Computed values

When monoclinic Y₃Si₃O₁₀F (space group P2₁/c, No. 14) is calculated with r²SCAN, the elastic constant (C44) is 54.8 GPa, the elastic constant (C55) is 89.8 GPa, the elastic constant (C66) is 57.8 GPa, the elastic constant (C15) is -4.1 GPa, the elastic constant (C25) is -13.2 GPa and the elastic constant (C35) is 11.9 GPa.

When monoclinic C₄H₆O₄Zn (space group P2₁/c, No. 14) is calculated with r2SCAN+rVV10, the elastic constant (C46) is -1.1 GPa.

When Eu5Ru2O12 (space group C2/m) is calculated with r²SCAN, the elastic constant (C46) is 6.8 GPa.

We ran r²SCAN on monoclinic Y₂Ru₂Si₂B (space group C2/m, No. 12) and found that its elastic constant (C46) is -9.1 GPa.